DFT results

- (110)-oriented As<sub>2</sub>BaCaZn surface [Cmc2<sub>1</sub>], 4.2 Å film: HSE06 hybrid DFT ionization energy 3.60 eV
- ordered Ag<sub>4</sub>Al<sub>1.5</sub>Ga<sub>1.5</sub> [Pm]: PET-MAD-S 1.6 (machine-learned potential) Voigt–Reuss–Hill shear modulus 22.30 GPa, VRH-averaged elastic modulus E 61.44 GPa, maximum phonon frequency at Γ (simulation cell) 281.9 cm⁻¹, ΔH<sub>mix</sub> relative to Ag<sub>4</sub>Al<sub>3</sub> (R3m) and Ag<sub>4</sub>Ga<sub>3</sub> (R3m) 3.271 meV/atom, Hill-averaged Poisson ratio 0.378, polycrystalline longitudinal sound velocity 3.732 km/s
- GaIn<sub>5</sub>Se<sub>5</sub>Te [Cm]: SCAN computed lowest direct bandgap 0.696 eV
- Rb2NaLaF6 [I4/m]: PET-MAD-S 1.6 (machine-learned potential) formation energy per atom -3.54 eV/atom
- NTaV<sub>2</sub> [C2/m]: DFT (PBEsol) formation energy per atom -0.81 eV/atom
- Au<sub>3</sub>Cu [Pm-3m], Pb on the Au site, 1 in 24: HSE06 hybrid DFT substitution energy E<sub>sub</sub> 0.64 eV
- AsBGaP [R3m], neutral P vacancy, under -1.2% of biaxial strain in the (0001) plane (on the ordered crystal's own axes), 28-atom cell, from the pure elements: SCAN+rVV10 formation energy E<sub>f</sub> 1.98 eV
- La2CuGa4Al3 [C222]: DFT (PBEsol) DOS within ~0.4 eV of E<sub>F</sub> 0.317 states/eV per atom
- CdI2-type HfTe<sub>2</sub>, Pb on the Hf site, 1 in 9: r2SCAN+rVV10 substitution energy E<sub>sub</sub> 3.09 eV
- (10-10)-oriented Al<sub>3</sub>Sc<sub>2</sub>Zn surface [P6<sub>3</sub>/mmc], 9.2 Å film: r2SCAN+rVV10 surface formation energy 1.59 J m⁻²
- InIr<sub>4</sub>TlU<sub>4</sub> [P4/m]: HISS total magnetic moment per atom 0.86 μB per atom
- (11-20)-oriented NiP<sub>2</sub>Si surface [P3m1], 5.2 Å film: r2SCAN meta-GGA surface formation energy 1.03 J m⁻²
- (110)-oriented FeHf<sub>2</sub>PtSb<sub>2</sub> surface [I-42d], 10.9 Å film: r2SCAN meta-GGA surface formation energy 1.76 J m⁻²
- ScSb3S6 [P21/m]: HSE06+D3(BJ) computed max. energy gap near E<sub>F</sub> 1.263 eV, computed HOMO-LUMO energy gap ΔE<sub>HL</sub> 1.263 eV
- Rh3Sn [Pm-3m], Zn substituting for Sn, 11.1% Zn: rMS-RPBEl DOS within ~0.4 eV of E<sub>F</sub> 1.010 states/eV per atom
- (110)-oriented AuBa<sub>2</sub>Sb surface [Fm-3m], 5.7 Å film: HSE06 hybrid DFT avg. NN distance r<sub>NN</sub> 3.360 angstrom, slab thickness between the outermost nuclei 2.832 angstrom, shortest interatomic distance d<sub>min</sub> 3.310 angstrom
- CuSnTi<sub>2</sub> [P4/mmm], neutral Sn-on-Ti antisite, 32-atom cell, from the pure elements: r2SCAN+SOC formation energy E<sub>f</sub> 0.96 eV
- (100)-oriented Ge<sub>2</sub>RuZr<sub>2</sub> surface [P4/mbm], 12.9 Å film: HSE06 hybrid DFT work function 4.03 eV
- AlCOY [P6<sub>3</sub>mc], Si on the C site, 1 in 8: r2SCAN meta-GGA lattice parameter a 3.513 angstrom, length of lattice vector c 10.38 angstrom, average of the 3 shortest interatomic distances from the doping site 2.362 angstrom, volumetric strain based on volume per atom 3.588 %
- HfTi2C2N [I4mm], (110) surface, 8.8 Å film: DFT (PBEsol) work function 3.72 eV
- Ge<sub>2</sub>HfNbNi [C2/m], Cu on the Ni site, 1 in 6: HSE06 hybrid DFT DOS within ~0.4 eV of E<sub>F</sub> 0.351 states/eV per atom
- Br<sub>6</sub>Li<sub>2</sub>Pd [P-31m], 2D sheet, 4 layers: r2SCAN+D3(BJ) cleavage energy 0.21 J m⁻²
- (010)-oriented AlCoTi surface [Cmcm], 10.4 Å film: EAM (force field) surface formation energy 1.21 J m⁻²
- (110)-oriented Co<sub>2</sub>O<sub>7</sub>P<sub>2</sub> surface [C2/m], 15.0 Å film: r2SCAN+rVV10 total magnetic moment per atom 0.55 μB per atom